{"formula": "isolated Ru adatom at the B-type step (triangular microfacet) on Pd(111)", "xc": "RPBE", "remark": "the same calculation in r2SCAN+rVV10 missed its lab check on barriers; the adatom is metastable, as it's lower once it enters or rearranges the surface; the slab's magnetism may be an artefact", "E_d on the upper terrace (hop mechanism) [eV]": 0.098, "diffusion barrier for hopping along the lower step edge [eV]": 0.480, "interlayer hopping barrier E_a, upper step edge → lower terrace [eV]": 0.554, "Ehrlich–Schwöbel barrier via hopping (saddle-point energy at the step minus that on the terrace) [eV]": 0.624, "push-out barrier for step descent, from the upper edge [eV]": 0.007, "saddle-point energy for step descent by exchange relative to the terrace-diffusion saddle point [eV]": 0.077}
{"formula": "F-covered GaN(0001) having three F atoms for each four uppermost Ga, at an adsorbed HF coverage of 7.6 nm⁻²", "case": "A = 1.05 nm² per surface cell", "xc": "rev-vdW-DF2//r2SCAN+rVV10", "remark": "a rebuilt layer, which a real surface needn't reach; the polar slab has an unscreened field", "vacuum potential energy step change from the unmodified surface, relative to the deep-slab potential [eV]": -0.36}
{"formula": "the gas-phase protolysis Cu(P(CH3)3)(acac) + HCl → Cu(P(CH3)3)Cl + Hacac", "case": "Hacac: acetylacetone (enol), acac: acetylacetonate", "xc": "PBE0-D3(BJ)//ωB97X-D3(BJ)", "remark": "the same calculation in ωB97M-V missed its lab check on transition metals' reaction enthalpies", "heat of reaction ΔH at 298 K [kJ/mol]": -54.1}
{"formula": "reaction Rh(Me-amd)(CO)2* + O* → Rh(Me-amd)(CO)* + CO2* on Rh(111) precovered with 10.2 O per nm²", "case": "1.57 nm² cell, Me-amd: N,N'-dimethylacetamidinate", "xc": "r2SCAN+rVV10//rev-vdW-DF2", "remark": "the same calculation in rev-vdW-DF2 missed its lab check on clean surfaces' barriers; the barrier may be too high, as the path starts above the reactants' lowest state; the barrier may be too low, as DFT didn't follow the whole path; a lower path may have been missed; DFT didn't follow the whole path; the slab's lower magnetic state isn't used", "energy barrier measured from the isolated adsorbed reactants [eV]": 1.59}
{"formula": "zircon (ZrSiO4)", "case": "Y–Y defect pair (Y(Zr)–Y(Zr)), charge -1, spin 1/2, about Cs symmetry, nucleus: Zr with 8 O at 2.12 to 2.30 Å, 4.1 Å from the atom with the most spin", "xc": "DD-PBE0 on HSE06 geometries", "remark": "the isotropic part lacks core polarization", "axial hyperfine parameter b of ⁹¹Zr (defined by A∥ = a + 2b) [MHz]": -0.24}
{"formula": "YAl3N4", "sg": "No. 8", "case": "Cd atom occupying an Y lattice site (Cd(Y)), ordered alloy, chemical potentials referenced to the elemental phases", "xc": "r2SCAN with HSE06 band edges", "remark": "not checked against measurements", "ΔH_f (E_F = E_VBM + E_g/2) [eV]": 3.83, "lowest-formation-energy charge state at midgap [e]": -1}
{"formula": "free-standing single layer of 1T-SnS2 with one adsorbed chromium atom", "xc": "dielectric-dependent range-separated hybrid r2SCAN", "remark": "a further charge may be stable", "highest stable charge state [e]": 2, "minimum stable defect charge q_min [e]": 0.00}
{"formula": "OH adsorbed on Al/Rh-terminated RhAl(110) precovered with 8.9 O per nm²", "case": "1.01 nm² cell", "xc": "optB88-vdW//rev-vdW-DF2", "remark": "the same calculation in rev-vdW-DF2 missed its lab check on clean surfaces; the surface itself rearranges; may include a further rebuilding of the surface", "ΔE_f [H2O(g)/H2(g) reference] [eV]": -1.09, "shift in adsorption energy vs. the clean surface (positive if weaker) [eV]": -0.33}
{"formula": "adsorbate-free Mo(110)", "case": "surface Mo atom (bonded to 10 Mo, and to Co of the adsorbate; level with the adsorbate-free surface's top heavy atom; one of 4 alike) beside the adsorbed product of the step CoCp2 → Co(C5H5)* + C5H5*, surface coverage 0.89 nm⁻²", "xc": "RPBE ΔSCF on r2SCAN+rVV10 geometries", "remark": "its lab check passed, but had no case like this; the product may have lower forms", "Mo 3d5/2 BE (vs. E_F, one-point calibration to experiment) [eV]": 227.71, "E_B(Mo 3d5/2) − E_B(substrate Mo 3d5/2) [eV]": -0.18}
{"formula": "sapphire (aluminium oxide)", "case": "F–Zr defect pair (F(O)–Zr(Al)), charge -1, spin 1/2, about C1 symmetry, nucleus: O with 4 Al at 1.88 to 1.98 Å, 3.3 Å from the atom with the most spin", "xc": "r2SCAN on HSE06 geometries", "remark": "in a test radical the isotropic part was over 25% off the all-electron value", "Fermi contact hyperfine coupling a_iso of ¹⁷O [MHz]": -45.4, "A_dip(¹⁷O) (A∥ = A_iso + 2A_dip) [MHz]": -5.68}
{"formula": "OH-covered a-InGaZnO4 with 6.9 OH sites per nm²", "case": "reaction OH* + NH3 → NH2* + H2O (surface group's replacement), lateral cell size 1.16 nm²", "xc": "HSE06-D3(BJ)//r2SCAN+rVV10", "remark": "not checked against measurements; one patch of a glass that a learned potential made", "adsorption energy prior to reaction (negative values indicate binding) [eV]": -0.95, "E_rxn (non-interacting reactants to non-interacting products) [eV]": 0.25, "reaction energy ΔE from non-interacting reactants to adsorbed products, desorption not included [eV]": -0.75, "gaseous product desorption energy [eV]": 1.00}
{"formula": "hydroxylated α-cristobalite SiO2(101) (single silanols, 4.9 OH/nm²)", "case": "band of the Al-O stretch of O bonded to Al and Hf (mixed with the Hf-O stretch of OH bonded to Hf; one mode per cell) at the reacting site after the step Hf-O-H* + AlMe3 → Hf-O-AlMe2* + CH4 (earlier: HfCl4 binds at O-H and loses Cl as HCl, then H2O replaces the grafted group's Cl with OH, releasing HCl (three times)), A_cell = 1.6 nm²", "xc": "rev-vdW-DF2", "remark": "such values missed their lab check in r2SCAN+rVV10; the product may have lower forms; less sure, as it couples to atoms that were held", "harmonic frequency [1/cm]": 626}
{"formula": "hydroxylated monoclinic HfO2(-111), with 2.3 terminal OH and 2.3 bridging OH per nm²", "case": "B atom (bonded to 3 C, and to O of the surface) of intact adsorbed BMe3, coverage 0.76 per nm²", "xc": "r2SCAN ΔSCF on r2SCAN+rVV10 geometries", "remark": "its lab check passed, but had no case like this", "binding energy E_b of the boron 1s level with respect to the vacuum level of the surface without adsorbates (calibrated to one measured line) [eV]": 193.54}
{"formula": "gas-phase reaction between Hf(N(CH3)2)4 and SiH(CH3)3 that forms HfH(N(CH3)2)3 and Si(CH3)3(N(CH3)2)", "xc": "ωB97X-D3(BJ)", "R_Hf–N (reacting bond in reactant 1) [Å]": 2.05, "Hf–N Mayer bond order in the first reactant (reacting bond)": 1.04, "Hf Hirshfeld charge (first reactant) [e]": 0.70, "length of the reacting Si–H bond in the second reactant [Å]": 1.49, "Si-H Mayer BO (reacting bond, reactant 2)": 0.94, "silicon partial charge in reactant 2 (Hirshfeld scheme) [e]": 0.36}
{"formula": "one additional Ag atom in an amorphous SiOₓ network with x = 1.5", "case": "in charge state 0, mean value across supercells", "xc": "r2SCAN meta-GGA", "remark": "the glass is a bond-switching model; charge or spin leaves the guest in some cells", "net magnetic moment (spin) before the hop [μB]": 1, "d_min(Ag–X), X = any atom, migration initial state [Å]": 2.46, "host strain energy at the start of the migration path [eV]": 1.10}
{"formula": "hydroxylated monoclinic ZrO2(-111), with 4.5 bridging OH per nm²", "case": "band of the Hf-O stretch of O bonded to Hf and three Zr (mixed with the Zr-O stretch of O bonded to Hf and three Zr; Zr-O stretch of O bonded to Hf and Zr; one mode per cell) at the reacting site before the step O-H* + O-HfCl3* → (O)2HfCl2* + HCl (earlier: HfCl4 binds at O-H and loses Cl as HCl), 1.3 nm² cell", "xc": "DFT (PBEsol)", "mean bond distance of the stretching bonds [Å]": 2.092}
{"formula": "amorphous oxide of In and Zn in the atomic ratio 1:1", "case": "O atom (bonded to 3 In and 1 Zn at 1.97 to 2.32 Å), quenched structure 6, no defects", "xc": "LAK on r2SCAN geometries", "remark": "such values missed their lab check; a learned potential made the glass", "¹⁷O NMR quadrupolar coupling parameter C_Q [MHz]": 2.35}
{"formula": "Ga DB backed by three N atoms near the interface of SiO2 with the polar faces of Al0.25Ga0.75N", "case": "0.6 Å into the Al0.25Ga0.75N from interface 1, the metal face, (0001), of Al0.25Ga0.75N against SiO2, total charge 0, reaction: among the atoms of Ga-H + H′2, a step that breaks Ga-H and H-H and forms Ga-O and H-H", "xc": "r2SCAN+rVV10", "remark": "one path at one site in one model; the H2 is bound to the site; the products have a lower arrangement; not checked against measurements", "final-state energy E_FS measured from the neutral passivated site and gas-phase H2 at infinite separation [eV]": 0.13}
{"formula": "SiH2I2* → SiHI2* + H* step on CsCl-type RuSi(110) with Ru/Si termination and a CO precoverage of 6.2 nm⁻²", "case": "lateral cell area: 0.97 nm²", "xc": "rev-vdW-DF2", "remark": "this method missed its lab check on clean surfaces' barriers; it may split as it lands", "forward barrier E_a,fwd, referenced to the adsorbed reactant [eV]": 0.54}
{"formula": "niobium diboride (NbB2)", "sg": "No. 191", "case": "F at a vacancy trap on the Nb sublattice, F in a 1B shell, host B pushed off the lattice, vacancy formation included, F2 gas and pure Nb as reservoirs", "xc": "r2SCAN meta-GGA", "remark": "not checked against measurements; the real crystal is probably full of vacancies, unlike this ideal one", "solution energy without ZPE correction [eV]": 1.26, "dissolution energy including zero-point vibrational energy [eV]": 1.32}
{"formula": "4H-silicon carbide", "case": "B–C defect pair (B(Si)–C(Si)), 4H polytype, charge 0, spin 1/2, on the quasi-cubic site of Si and the quasi-cubic site of Si, about C1 symmetry, nucleus: Si with 4 C at 1.87 to 1.90 Å, 1.9 Å from the atom with the most spin", "xc": "r2SCAN on HSE06 geometries", "Voronoi spin population of the atom [electrons]": 0.003}
{"formula": "Ta4N5", "sg": "No. 87", "case": "Ga atom occupying a Ta lattice site (Ga(Ta))", "xc": "PBEsol on r2SCAN geometries", "remark": "not checked against measurements", "solution energy of Ga relative to bulk Ga and bulk Ta [eV]": 3.35}
{"formula": "zirconium monocarbide (ZrC)", "sg": "No. 225", "case": "interstitial Mg (Mg(i))", "xc": "RPBE on r2SCAN geometries", "remark": "not checked against measurements", "dissolution energy of Mg, referenced to bulk Mg [eV]": 6.88}
{"formula": "amorphous form of Ga2O3", "case": "O atom (neighbours Ga at 1.83 Å (which has 4 O), Ga at 1.88 Å (5 O), Ga at 2.03 Å (5 O)), quenched structure 5, no defects, broadening of 1 eV, energy axis shifted so the ZnO peak matches experiment", "xc": "r2SCAN with half a core hole", "remark": "such values missed their lab check; a learned potential made the glass", "O K-edge absorption onset at a cross section of 0.25 Mb [eV]": 533.12, "O K-edge absorption centroid position in the 528–548 eV window [eV]": 539.41, "oxygen K-edge absorption peak energy (1st of 2 peaks) [eV]": 535.1, "hν at the 2nd of 2 O K-edge absorption maxima [eV]": 539.7}
{"formula": "dangling bond on a Ga atom back-bonded to two As and one O, near the interface between Al2O3 and In0.5Ga0.5As(001) terminated by cations", "case": "0.5 Å into the In0.5Ga0.5As from interface 1, the upper cation-terminated (001) face of In0.5Ga0.5As against Al2O3, total charge 0, reaction: among the atoms of Ga• + HCl, a step that breaks As-In, In-O, O-Al and Cl-H and forms In-O, In-Cl, Ga-H and Al-O", "xc": "LC-ωPBE + transition-state theory with a kT/h prefactor", "remark": "one path at one site in one model; a more direct path may be much lower; the reactants have a lower arrangement; not checked against measurements", "log10 k_f (k_f in s⁻¹, ZPE-corrected) at 125 °C": 9.4, "log10 k_f (k_f in s⁻¹, ZPE-corrected) at 400 °C": 11.1}
{"formula": "alpha-quartz GeO2", "sg": "P3121", "case": "Al on Ge's site next to Y on Ge's site, charge -1, spin 1/2, about C1 symmetry", "xc": "HSE06 hybrid DFT", "total spin-up minus spin-down population of the Al atoms [electrons]": -0.01, "total spin-up minus spin-down population of the Ge atoms [electrons]": 0.00, "total spin-up minus spin-down population of the O atoms [electrons]": 1.01, "total spin-up minus spin-down population of the Y atoms [electrons]": 0.00}
{"formula": "isolated Sn adatom on NH-terminated TiN(111) (1 ML NH on the sites of the next N layer)", "xc": "r2SCAN+rVV10", "remark": "an idealized termination", "nearest-neighbor N distance at the lowest-energy site [Å]": 2.17, "height h at the preferred adsorption site, above the top atom of the clean surface [Å]": 0.50, "Bader partial charge at the energetically preferred site [e]": 1.15, "abs(m_s) of the adatom from Hirshfeld partitioning, lowest-energy adsorption site [μB]": 0.00}
{"formula": "wurtzite ZnO", "sg": "P63mc", "case": "Os on Zn's site, net spin 2 μB at charge +2 and 3 μB at charge +1, in a metastable form at charge +2", "xc": "HISS", "remark": "a lower electronic state was found; the spin is unsure; such barriers missed their lab check, and real ones can be far lower", "classical hole capture barrier at charge +1 from the configuration coordinate diagram [eV]": 0.41}
{"formula": "post-reactive complex for SnCl2 + Ga(CH3)3 → Sn(CH3)Cl + Ga(CH3)2Cl (ligand exchange, gas phase)", "case": "multiplicity = 1", "xc": "ωB97X-D3(BJ)", "d(Ga–Cl) for the bond formed by the reaction [Å]": 2.37, "Ga-Cl MBO (bond formed on reaction)": 0.52}
{"formula": "Mo2C", "sg": "Pbcn", "case": "Sn migration by the interstitial mechanism, axes a < c < b", "xc": "r2SCAN meta-GGA", "Bader charge of Sn in the lowest-energy configuration [e]": 0.05, "magnetic moment of Sn in the lowest-energy state [μB]": 0, "ground-state relaxation volume [Å³]": 20.8, "nearest tin-molybdenum separation in the lowest-energy state [Å]": 2.50, "nearest tin-carbon separation in the lowest-energy state [Å]": 2.65}
{"formula": "Al on Hf's site near the interface of amorphous HfO2 on amorphous SiO2", "case": "0.2 Å into the amorphous HfO2 from interface 2, at a site bonded to 7 O", "xc": "HSE06 hybrid DFT", "remark": "one site in one model", "net spin moment of the cell at charge 0 [μB]": 1, "nearest-neighbor distance of the Al atom, to O, charge state 0 [Å]": 1.732, "IAO charge of the Al atom, charge state 0 [e]": 1.31, "peak single-atom spin from Hirshfeld population analysis, on O, in the 0 charge state [μB]": 0.46}
{"formula": "HCOOH(ads) → HCOO(ads) + H(ads) on chd-precovered (1.2 nm⁻²) Ru(10-15)", "case": "1.69 nm² cell, chd: 1,3-cyclohexadiene", "xc": "r2SCAN+rVV10//rev-vdW-DF2", "remark": "not checked against measurements", "reaction energy with each species adsorbed separately [eV]": -1.34}